Simulation summary

Mo(110), with half a layer of O in threefold hollows (2×1), surface Mo atom (bonded to 2 O, H and 10 Mo; 1.1 Å below the adsorbate-free surface's top heavy atom; one of 2 alike) beside the adsorbed product of the step H2 → H* + H* (H2 dissociates at a bond to H), coverage 0.89 per nm² by r²SCAN+rVV10 (remark: the product may have lower forms) -> minimum Mo–O bond length 2.04 angstrom, longest Mo–O bond length 2.06 angstrom, bond length d(Mo-H) 2.05 angstrom, Mo-Mo bond length (min) 2.65 angstrom, longest Mo-Mo bond distance 3.18 angstrom